First-principles data

[r2SCAN meta-GGA] beta-Ga2O3 [C2/m], In_Ga-In_Ga, 0 charge state, on the gallium site with 6 oxygen neighbors between 1.94 and 2.07 Å (remark: such values missed their lab check, which had only other elements): initial-state Ga 2p binding-energy shift from the perfect crystal (mean over 2 atoms 2.7 Å from the defect's centre) = -0.04 eV, initial-state Ga 2p binding-energy shift from the perfect crystal (mean over 2 atoms 4.1 Å from the defect's centre) = -0.04 eV
[r2SCAN meta-GGA] ZB GaAs, Cu_Ga-Li_i, charge state -1 (remark: such values missed their lab check, which had only other elements; one k-point can split like atoms by about 0.3 eV): initial-state Ga 2p binding-energy shift from the perfect crystal (mean over 3 atoms 3.3 Å from the defect's centre) = -0.17 eV, initial-state Ga 2p binding-energy shift from the perfect crystal (one atom 4.1 Å from the defect's centre) = -0.31 eV, initial-state Ga 2p binding-energy shift from the perfect crystal (mean over 3 atoms 4.9 Å from the defect's centre) = -0.39 eV